First-principles data

monoclinic In2Sb2TeSe5 (space group Pm) was studied in rVV10, where its mean nearest-neighbour (NN) distance of tellurium for a coordination number of 3 equals 2.896 angstrom and its mean nearest-neighbour (NN) distance of selenium for a coordination number of 3 equals 2.886 angstrom.
Within r²SCAN, monoclinic Ag2In2Zr2TeSe5 (space group Pm) is found to have a mean nearest-neighbour (NN) distance of tellurium for a coordination number of 3 of 2.969 angstrom and a mean nearest-neighbour (NN) distance of selenium for a coordination number of 3 of 2.702 angstrom.
Within r2SCAN+D3(BJ), monoclinic InGa2Te2Se (space group Cm) is found to have a mean nearest-neighbour (NN) distance of tellurium for a coordination number of 3 of 2.720 angstrom.
triclinic Al4S2TeSe3 (space group P1) was studied in r²SCAN, where its mean nearest-neighbour (NN) distance of tellurium for a coordination number of 3 equals 2.619 angstrom.
Within r2SCAN+D3(BJ), triclinic Ga4TeS3H4 (space group P1) is found to have a mean nearest-neighbour (NN) distance of tellurium for a coordination number of 3 of 2.599 angstrom.
Within r2SCAN+D3(BJ), monoclinic In2Ga4TeS3Se2 (space group Cm) is found to have a mean nearest-neighbour (NN) distance of tellurium for a coordination number of 3 of 2.705 angstrom and a mean nearest-neighbour (NN) distance of sulfur for a coordination number of 3 of 2.417 angstrom.
monoclinic Fe2Ta2TeSe5 (space group Pm) was studied in r2SCAN+D3(BJ) (remark: not the ground state), where its mean nearest-neighbour (NN) distance of tellurium for a coordination number of 3 equals 2.710 angstrom and its mean nearest-neighbour (NN) distance of selenium for a coordination number of 3 equals 2.541 angstrom.
monoclinic Zr4Te3Se5 (space group Cm) was studied in r2SCAN+D3(BJ), where its mean nearest-neighbour (NN) distance of tellurium for a coordination number of 3 equals 2.897 angstrom and its mean nearest-neighbour (NN) distance of selenium for a coordination number of 3 equals 2.694 angstrom.